Calculated properties

orthorhombic AgGa (Pnma, no. 62) was studied in r2SCAN meta-GGA, where its real part of the dielectric function at 633 nm equals -20 and its ε″(633 nm) equals 31.

Within r2SCAN meta-GGA, orthorhombic LaAuAl2 (Cmcm, no. 63) is found to have a real part of the dielectric function at 633 nm of 6.2 and an ε″(633 nm) of 29.

orthorhombic La2Ni4In3 (Cmce, no. 64) was studied in r2SCAN meta-GGA, where its real part of the dielectric function at 633 nm equals 1.7 and its ε″(633 nm) equals 17.

Within r2SCAN meta-GGA, LaPtCuGa2 (P4/nmm) is found to have a real part of the dielectric function at 633 nm of -6.4 and an ε″(633 nm) of 18.

TbRh2B2C (I4/mmm) was studied in r2SCAN meta-GGA, where its real part of the dielectric function at 633 nm equals 3.2 and its ε″(633 nm) equals 18.

monoclinic Ca2Pd3Sn2 (C2/m, no. 12) was studied in r2SCAN meta-GGA, where its real part of the dielectric function at 633 nm equals -5.0 and its ε″(633 nm) equals 13.

rhombohedral Sc8SiAs3Te4 (R-3m, no. 166) was studied in r2SCAN meta-GGA, where its real part of the dielectric function at 633 nm equals 6.5 and its ε″(633 nm) equals 11.

cubic ScWFe4 (F-43m, no. 216) was studied in r2SCAN meta-GGA, where its real part of the dielectric function at 633 nm equals -0.30 and its ε″(633 nm) equals 36.

Within r2SCAN+rVV10, cubic Eu3InO (Pm-3m, no. 221) is found to have a real part of the dielectric function at 633 nm of 4.6 and an ε″(633 nm) of 13.

orthorhombic Zr3GaP (Cmcm, no. 63) was studied in r2SCAN meta-GGA, where its real part of the dielectric function at 633 nm equals 0.88 and its ε″(633 nm) equals 17.

Within r2SCAN meta-GGA, monoclinic Ca3AuZn (C2/m, no. 12) is found to have a real part of the dielectric function at 633 nm of -10 and an ε″(633 nm) of 7.4.

Within r2SCAN meta-GGA, orthorhombic La2PtCu (Amm2, no. 38) is found to have a real part of the dielectric function at 633 nm of -2.4 and an ε″(633 nm) of 11.

rhombohedral GaSnBiTe (R3m, no. 160) was studied in r2SCAN+rVV10, where its real part of the dielectric function at 633 nm equals 18 and its ε″(633 nm) equals 11.

Ca2Ag3ZnSn4 (P-4m2) was studied in r2SCAN meta-GGA, where its real part of the dielectric function at 633 nm equals 1.8 and its ε″(633 nm) equals 17.

tetragonal La2ScPd4Si3 (P-4m2, no. 115) was studied in r2SCAN meta-GGA, where its real part of the dielectric function at 633 nm equals -0.43 and its ε″(633 nm) equals 12.

cubic Mn3Al (Fm-3m, no. 225) was studied in r2SCAN meta-GGA, where its real part of the dielectric function at 633 nm equals 2.1 and its ε″(633 nm) equals 9.4.